formula & space group & functional & remark & enthalpy of formation [eV per atom] \\
\hline
orthorhombic CsAlH$_{2}$ & Cmcm & DFT-r2SCAN & - & -0.27 \\
monoclinic Fe$_{6}$Co$_{4}$NiPd & C2/m & DFT-r2SCAN & doubtful: it relaxed to a cell whose proportions differ from the given one's by over 8% & -0.11 \\
rhombohedral AgLaPtAu & R3m & revTPSS & - & -0.53 \\
MgSnZn2O4 & Pmm2 & rVV10 & - & -1.76 \\
trigonal Ga$_{3}$AlN$_{3}$P & P3m1 & MACE-MPA-0 (machine-learned potential) & - & -0.55 \\
orthorhombic ordered In$_{0.25}$Ga$_{0.5}$Al$_{0.25}$As & Amm2 & PBEsol+D3(BJ) & - & -0.24 \\
tetragonal Au$_{2}$AgZn & P4mm & PET-MAD-S 1.6 (machine-learned potential) & doubtful: it relaxed to a cell whose proportions differ from the given one's by over 8% & -0.08 \\
monoclinic Ag$_{2}$BiSbSe$_{4}$ & P2/m & DFT-PBEsol & - & -0.21 \\